Mg$_{2}$ZnGa$_{9}$ (#123), tin-on-gallium substitution (site 3 of 4), 1 of 18 replaced by DFT-PBEsol -> density of states within about 0.4 eV of the Fermi energy 0.358 states/eV per atom
Ba4SrB3N6 (Im-3m) by DFT-HSE06 -> density of states within about 0.4 eV of the Fermi energy 0.389 states/eV per atom
Mg$_{2}$Zr$_{2}$Ti (#139), neutral magnesium vacancy, supercell size: 65 atoms by DFT-PBEsol -> density of states within about 0.4 eV of the Fermi energy 0.779 states/eV per atom
NbAu$_{2}$ (#63), lithium-on-gold substitution, 1 of 24 replaced by DFT-PBEsol -> density of states within about 0.4 eV of the Fermi energy 0.655 states/eV per atom
Ag6InAl (R-3), Mg substituting for In, 1 in 4 by DFT-PBEsol -> density of states within about 0.4 eV of the Fermi energy 0.274 states/eV per atom
Ti$_{5}$Se$_{4}$ (#87), tellurium-on-selenium substitution, 1 of 12 replaced by MVS -> density of states within about 0.4 eV of the Fermi energy 0.762 states/eV per atom
ZrPtIn (#216) by BEEF-vdW (remark: doubtful: the average over energy may be far from the value at the Fermi level itself, and can even change the other way) -> density of states within about 0.4 eV of the Fermi energy 1.236 states/eV per atom
Ba8Sr6Ir (R-3), K substituting for Ba (12-fold site), 1 in 16 by DFT-r2SCAN -> density of states within about 0.4 eV of the Fermi energy 1.208 states/eV per atom
Y$_{6}$BiSe$_{5}$ (#12), neutral nitrogen at an interstitial site, supercell size: 36 atoms by r2SCAN+SOC -> density of states within about 0.4 eV of the Fermi energy 0.399 states/eV per atom
CrCo$_{3}$ (#194), neutral hydrogen at an interstitial site, supercell size: 24 atoms by DFT-PBEsol (remark: doubtful) -> density of states within about 0.4 eV of the Fermi energy 1.087 states/eV per atom, near-E$_{F}$ spin polarization -8.46 %, net μ$_{spin}$ per cell 4.884 μB, largest on-site spin moment 0.762 μB
MnAu$_{7}$ (#12) by DFT-HSE06 -> density of states within about 0.4 eV of the Fermi energy 0.238 states/eV per atom, near-E$_{F}$ spin polarization 2.06 %, largest on-site spin moment 4.539 μB
Mg$_{12}$PtIn$_{3}$ (#123) by DFT-HSE06 -> density of states within about 0.4 eV of the Fermi energy 0.367 states/eV per atom
La8Ge5As (I-4), neutral La vacancy (site 2 of 2), 28-atom cell by r2SCAN+SOC -> density of states within about 0.4 eV of the Fermi energy 0.502 states/eV per atom
Ti$_{5}$C$_{4}$N (#166), boron-on-carbon substitution (site 2 of 2), 1 of 16 replaced by HSE12 -> density of states within about 0.4 eV of the Fermi energy 0.111 states/eV per atom
SrMgZnCuSi$_{2}$ (#12) by DFT-r2SCAN -> density of states within about 0.4 eV of the Fermi energy 0.344 states/eV per atom, alloy formation enthalpy from the P$\bar{3}$m1 parent compounds SrMgZn$_{2}$Si$_{2}$ and SrMgCu$_{2}$Si$_{2}$ 5.294 meV per atom
Hf$_{3}$Zr$_{3}$PdSb$_{2}$ (#157) by SCAN+rVV10 -> density of states within about 0.4 eV of the Fermi energy 0.644 states/eV per atom
TaMo$_{3}$S$_{7}$Te (#156) by r2SCAN+D3(BJ) -> density of states within about 0.4 eV of the Fermi energy 0.214 states/eV per atom
GdSnO (#129), neutral oxygen vacancy, supercell size: 24 atoms by DFT-HSE06 (remark: doubtful) -> density of states within about 0.4 eV of the Fermi energy 0.199 states/eV per atom, net μ$_{spin}$ per cell 57.15 μB
Pt$_{2}$Au$_{19}$Cu$_{14}$ (#2), intermediate pair by SOGGA -> density of states within about 0.4 eV of the Fermi energy 0.319 states/eV per atom
Mg$_{4}$ZnIn$_{5}$ (#2) by DFT-PBEsol -> density of states within about 0.4 eV of the Fermi energy 0.391 states/eV per atom
Ti$_{2}$VC (#194), neutral carbon vacancy, supercell size: 32 atoms by DFT-PBEsol (remark: doubtful: the cells may differ in a second way, such as a distortion that only some of them made, so their differences needn't come from the stated change) -> density of states within about 0.4 eV of the Fermi energy 1.019 states/eV per atom
TiCoGe (#157) by r2SCAN+rVV10 (remark: doubtful: it relaxed to a cell whose proportions differ from the given one's by over 8%) -> density of states within about 0.4 eV of the Fermi energy 0.594 states/eV per atom, near-E$_{F}$ spin polarization 13.44 %, largest on-site spin moment 1.380 μB
Ti$_{3}$Co$_{2}$Au$_{3}$ (#189), cadmium-on-gold substitution, 1 of 9 replaced by DFT-r2SCAN -> density of states within about 0.4 eV of the Fermi energy 0.653 states/eV per atom
V3Ru5 (Pbam), Hf substituting for V (8-fold site), 1 in 12 by r2SCAN+rVV10 -> density of states within about 0.4 eV of the Fermi energy 0.549 states/eV per atom